DFT results

Calculations on monoclinic La2AgAuIn2Ga4 [C2, No. 5] (-0.8% biaxial strain in the (001) plane) with r2SCAN yield a theoretical band gap of 0.00 eV.